Computed values

antiperovskite La3InO, +2.25% uniaxial strain along [110]; LDA; density of states within about 0.2 eV of the Fermi level 0.665 states/eV per atom
Zr2TaIr (No. 131), on the lattice of Ti2TaIr; LDA; density of states within about 0.2 eV of the Fermi level 0.721 states/eV per atom